| Crystal | Case | Method | Remark | Shear domain wall energy (Frenkel-Kontorova model) [eV/nm] | Tensile domain wall energy γDW from the Frenkel-Kontorova model [eV/nm] | Tensile domain-wall width w from the Frenkel-Kontorova (FK) model [nm] |
|---|---|---|---|---|---|---|
| bilayer of SnSSe (Se-Sn-S from the bottom) on SnSSe (S-Sn-Se from the bottom) sliding from AbC AcB to AbC BaC stacking | atomic planes listed from the bottom, A/B/C for anions and a/b/c for cations | r2SCAN+rVV10 | not checked against measurements | 0.720 | 1.174 | 6.29 |